Computed values

| Formula | Symmetry | Theory | Result | expt. |
|---|---|---|---|---|
| natisite-type lithium vanadyl silicate | - | DFT (PBE) | density 3.11 g/cm3; decomposition energy (negative if stable) 18 meV atom⁻¹; cohesive energy per atom 5.68 eV per atom | - |
| Ba3(BO3)P | P63/mmc | DFT (PBE) | density 4.59 g/cm3; decomposition energy (negative if stable) -23 meV atom⁻¹; cohesive energy per atom 5.36 eV per atom | - |
| Ni₃InH | P6₃/mmc | r2SCAN meta-GGA | density 9.30 g/cm3; decomposition energy (negative if stable) 31 meV atom⁻¹; cohesive energy per atom 3.85 eV per atom; D(EF) 0.36 per eV per atom | - |
| Tl₄CaBr₆ | P4/mnc | r²SCAN+rVV10 | density 6.35 g/cm3; decomposition energy (negative if stable) 11 meV atom⁻¹; cohesive energy per atom 3.19 eV per atom | - |
| NaAcRe2O6 | Pmn21 | r2SCAN meta-GGA | density 9.63 g/cm3; decomposition energy (negative if stable) 108 meV atom⁻¹; cohesive energy per atom 5.86 eV per atom | - |
| La₂Pt₂InH₅ | P4/mbm | r2SCAN meta-GGA | density 9.08 g/cm3; decomposition energy (negative if stable) 105 meV atom⁻¹; cohesive energy per atom 3.96 eV per atom; D(EF) 0.41 per eV per atom | - |
| Si4HBr | P2/m | r²SCAN+D4 | density 2.44 g/cm3 | - |
| chromium(III) sulfide | Fddd | r2SCAN meta-GGA | density 3.75 g/cm3; decomposition energy (negative if stable) 28 meV atom⁻¹; cohesive energy per atom 4.18 eV per atom | Cr2S3 (phase not stated): cohesive energy = 4.05 eV per atom (heats of formation); Cr2S3 (rhombohedral, R-3): density = 3.92 g/cm³ (theoretical density) |
| Cs₃NaPb₄ | Cmcm | r2SCAN meta-GGA | density 5.73 g/cm3; decomposition energy (negative if stable) -17 meV atom⁻¹; cohesive energy per atom 2.20 eV per atom | - |
| TiRhBi | F-43m | r2SCAN meta-GGA | density 9.88 g/cm3; decomposition energy (negative if stable) -60 meV atom⁻¹; cohesive energy per atom 4.74 eV per atom | - |
| EuIrGaSn | C2/m | DFT-LDA | density 10.96 g/cm3; D(EF) 1.02 per eV per atom | - |
| CrFeCoSi | F-43m | r2SCAN meta-GGA | density 7.50 g/cm3; decomposition energy (negative if stable) 138 meV atom⁻¹; cohesive energy per atom 4.56 eV per atom; D(EF) 0.47 per eV per atom | - |
| UCu₂P₂ | P-3m1 | r2SCAN meta-GGA | density 8.40 g/cm3; decomposition energy (negative if stable) -88 meV atom⁻¹; D(EF) 0.28 per eV per atom | - |
| mercuric fluoride | P-6m2 | r2SCAN meta-GGA | density 8.54 g/cm3; decomposition energy (negative if stable) 140 meV atom⁻¹; cohesive energy per atom 2.21 eV per atom; D(EF) 0.21 per eV per atom | HgF2 (Fm-3m): cohesive energy = 2.25 eV per atom (heats of formation) |
| Cu₂MnFeS₄ | Cm | r2SCAN meta-GGA | density 4.10 g/cm3; decomposition energy (negative if stable) 32 meV atom⁻¹; cohesive energy per atom 4.03 eV per atom; D(EF) 0.54 per eV per atom | - |
| RbAlSb₂ | P-42₁m | r²SCAN+rVV10 | density 3.78 g/cm3; decomposition energy (negative if stable) 84 meV atom⁻¹; cohesive energy per atom 2.88 eV per atom | - |
| KBiTi₂O₆ | I4mm | DFT (PBE) | density 5.18 g/cm3; decomposition energy (negative if stable) 16 meV atom⁻¹; cohesive energy per atom 5.70 eV per atom | K0.5Bi0.5TiO3 (alloy, tetragonal, P4mm): density = 5.77 g/cm³ (ceramic, 298 K, X-ray density, powder XRD Rietveld) |
| ZnNi₂O₃ | P-3m1 | r²SCAN+U | density 6.84 g/cm3; decomposition energy (negative if stable) 41 meV atom⁻¹ | - |
| BeSiN2 | P212121 | r2SCAN meta-GGA | density 3.13 g/cm3; cohesive energy per atom 5.87 eV per atom | BeSiN2 (wurtzite, P63mc): density = 3.12 g/cm³ (pycnometric) |
| MgMn2ReO6 | R3 | r²SCAN+U | density 6.26 g/cm3; decomposition energy (negative if stable) 21 meV atom⁻¹ | - |
| BaHfSe3 | R-3c | r²SCAN+rVV10 | density 6.61 g/cm3; cohesive energy per atom 5.30 eV per atom | - |
| MnCr3Te6 | R-3 | DFT (PBE) | density 6.32 g/cm3; cohesive energy per atom 3.27 eV per atom; D(EF) 0.39 per eV per atom | - |
| tetragonal thallium indium diselenide | - | DFT (PBE) | density 6.64 g/cm3; decomposition energy (negative if stable) -42 meV atom⁻¹; cohesive energy per atom 2.92 eV per atom | density = 7.18 g/cm³ (tetragonal, single crystal, 293 K) |
| BaNi₂Sb₄ | I4/mmm | r2SCAN meta-GGA | density 6.35 g/cm3; decomposition energy (negative if stable) 183 meV atom⁻¹; cohesive energy per atom 3.42 eV per atom; D(EF) 0.42 per eV per atom | - |
| Mn5Ni3As4 | Pm | r2SCAN meta-GGA | density 7.28 g/cm3; cohesive energy per atom 3.86 eV per atom; D(EF) 0.26 per eV per atom | - |
| M'-gadolinium tantalate | - | r2SCAN meta-GGA | density 8.81 g/cm3; decomposition energy (negative if stable) -63 meV atom⁻¹; cohesive energy per atom 7.40 eV per atom | - |
| Li₇BiO₆ | R3 | r2SCAN meta-GGA | density 4.29 g/cm3; decomposition energy (negative if stable) 16 meV atom⁻¹; cohesive energy per atom 3.98 eV per atom | - |
| V2O3 | Ia-3 | r2SCAN meta-GGA | density 4.86 g/cm3; decomposition energy (negative if stable) 21 meV atom⁻¹; cohesive energy per atom 6.20 eV per atom; D(EF) 0.56 per eV per atom | V2O3 (R-3c): density = 4.98 g/cm³, cohesive energy = 6.21 eV per atom (heats of formation) |
| SrSn₂As₂ | R-3m | DFT (PBE) | density 5.49 g/cm3; decomposition energy (negative if stable) -45 meV atom⁻¹; cohesive energy per atom 3.33 eV per atom; D(EF) 0.034 per eV per atom | - |
| LaYGeBr₂ | R3m | r2SCAN meta-GGA | density 4.72 g/cm3; decomposition energy (negative if stable) 16 meV atom⁻¹; cohesive energy per atom 4.63 eV per atom | - |
| Cr₂TaO₆ | P4₂/mnm | r2SCAN meta-GGA | density 6.81 g/cm3; decomposition energy (negative if stable) 10 meV atom⁻¹; cohesive energy per atom 6.16 eV per atom; D(EF) 0.22 per eV per atom | - |
| CoB2O4 | C2/c | r²SCAN+U | density 4.35 g/cm3; decomposition energy (negative if stable) 42 meV atom⁻¹ | - |